DFT results

WLi2NaO4 in I-42m | r2SCAN | D_calc: 5.048 g/cm3 | average nearest-neighbor distance: 1.951 Å | a-axis length: 5.279 Å | cell length c: 6.722 Å | ⟨d_NN⟩ (W site, 4-fold coordination): 1.848 Å
PdCo2Pt in P3m1 | r2SCAN | net magnetization: 1.12 μB per atom
Pt2SnHfS8 in P2/m, +1% biaxial strain in the (001) plane | rVV10 | average volume per atom: 21.3 Å³/atom
KGdSe2 in R-3m, on the lattice of GdTlSe2 | r2SCAN | VRH shear modulus G: 24.66 GPa | E_Hill: 60.92 GPa | C11: 80.05 GPa | C12: 21.53 GPa | C13: 20.38 GPa | C33: 62.69 GPa
RhZnTi4 in P4/nmm, -0.75% uniaxial strain along [110] | r2SCAN | average volume per atom: 15.6 Å³/atom
Sc2GeSe4 in P-1 | r2SCAN | CBM effective mass: 0.66 mₑ
Sr2Ba2Mg2P2BiSb in Cm | PET-MAD-S 1.6 (machine-learned potential) | VRH shear modulus G: 21.94 GPa | E_Hill: 54.69 GPa | Poisson's ratio (Voigt–Reuss–Hill average): 0.246 | longitudinal sound speed in the polycrystalline material: 3.808 km/s | transverse sound velocity v_t of the polycrystalline aggregate: 2.209 km/s | Debye temperature (elastic): 227.8 K
ZnPt2Ge2 in P-3m1 | PBEsol (remark: without LO-TO splitting) | ω_max(Γ): 207 1/cm
HgMg4Te5 in R-3m | vdW-DF3-opt1 (remark: doubtful: it includes the strain energy of another functional's geometry) | enthalpy of formation: -0.68 eV/atom
Rh4V4As3P in Pm, on the lattice of Nb4Rh4As3P | HSE06 | net magnetization: 0.76 μB per atom
Al5PtNi2 in Imm2 | SevenNet-l3i5 (machine-learned potential) | frequency of the lowest Γ-point optical mode (negative values denote imaginary frequencies): -30.68 1/cm
BiAlPb2O6 in I4/m | WC | CBM effective mass: 1.12 mₑ